Calculated properties

compound & space group & system & method & remark & result \\
\hline
rutile GeO2 & P42/mnm & Si on Ge's site next to interstitial H, charge +1, Cs symmetry, local vibrational mode: the 4th highest of 4, mostly of atoms other than the defect's H and Si & DFT-r2SCAN & its lab check passed, but had no case like this; may lie within the host's longitudinal optical band & harmonic frequency 885 cm^-1; wavenumber ν̃ in the harmonic approximation (Si-30 replacing Si-28 on the defect's Si site) 883 cm^-1 \\
α-cristobalite SiO2(101) slab bearing 4.9 single silanols (≡Si-OH) per square nanometer of surface & - & band of the O-H stretch of hydrogen-bonded OH bonded to Hf (one mode per cell) at the reacting site after the step O-Hf(C5H5)2Cl* + H2O → O-Hf(C5H5)2(OH)* + HCl (earlier: HfCp2Cl2 binds at O-H and loses Cl as HCl), 1.6 nm² per periodic cell & DFT-PBEsol & such values missed their lab check in r2SCAN+rVV10; another conformer than in r2SCAN+rVV10; the product may have lower forms & harmonic vibrational frequency 3546 cm^-1 \\
β-Si3N4(0001) with 6.0 NH2/nm² and 6.0 NH/nm² & - & band of the scissor of NH2 bonded to Hf (mixed with the scissor of NH2 bonded to Si; one mode per cell) at the reacting site before the step N-Hf(NH2)(NMe2)2* + NH3 → N-Hf(NH2)2(NMe2)* + HNMe2 (earlier: Hf(NMe2)4 binds at N-H and loses NMe2 as HNMe2, then NH3 replaces the grafted group's NMe2 with NH2, releasing HNMe2), 1.5 nm² per periodic cell & rev-vdW-DF2 & such values missed their lab check in r2SCAN+rVV10 & harmonic vibrational frequency 1507 cm^-1 \\
hydroxylated α-Al2O3(0001), with 15.3 bridging OH per nm² & - & band of the bend of CH bonded to two C and Ru (mixed with the C-C stretch of CH bonded to two C and Ru; the 2nd highest in wavenumber of 5 such; 2 modes per cell) at the reacting site after the step O-H* + RuCp2 → O-Ru(C5H5)* + CpH, 1.4 nm² cell & r2SCAN+rVV10 & such values missed their lab check in r2SCAN+rVV10; the product may have lower forms & intensity-weighted band centre (harmonic) 1054 cm^-1 \\